Ta-W-Mo compound TaW2Mo, (010) thin film, ~11 Å thick, indexed on the ordered crystal's axes, outermost Mo replaced by Nb | r²SCAN | work function Φ: 4.75 eV
Sc3PdAl3Si2 (scandium palladium aluminum silicide) (space group No. 189), (10-10) slab, film 22.8 angstroms in thickness | MS0 | work function Φ: 3.26 eV
Ta-Au-Ag compound TaAuAg (space group No. 129), (110) slab, film 4.0 angstroms in thickness | r2SCAN+SOC | work function Φ: 4.38 eV
V3Cr2Ru (space group P4/mmm), (101) surface, 5.5 Å film | HSE06 | work function Φ: 3.86 eV
Rh4Ni3Ge (rhodium nickel germanide) (space group No. 139), (100) slab, film 7.6 angstroms in thickness | HSE03 (remark: doubtful) | work function Φ: 4.75 eV
La3NiIn3Ge2 (lanthanum nickel indium germanide) (space group No. 189), (10-10) slab, film 6.5 angstroms in thickness | GGA-PBEsol | work function Φ: 3.11 eV
Sc-Hf-Ir compound ScHfIr2, (100) thin film, ≈9-Å-thick layer, film plane {110} in the underlying cubic frame | GGA-PBEsol | work function Φ: 4.27 eV
Cu4As (copper arsenide) (space group No. 87), (110) slab, film 12.3 angstroms in thickness | HSE06 | work function Φ: 3.93 eV
La5AgZn4, (110) film, about 8 Å thick, with Au for the outermost Ag | GGA-PBEsol | work function Φ: 3.17 eV
Fe-Ni compound Fe2Ni5 (space group No. 15), (110) slab, film 8.0 angstroms in thickness | HSE12s (remark: doubtful) | work function Φ: 4.07 eV
Co-Ni-Cu compound CoNi3Cu2 (space group No. 99), (110) slab, film 3.5 angstroms in thickness | GGA-PBEsol | work function Φ: 4.95 eV
Ti-Pd compound Ti2Pd3 (space group No. 63), (100) slab, film 7.0 angstroms in thickness | HSE06 | work function Φ: 4.67 eV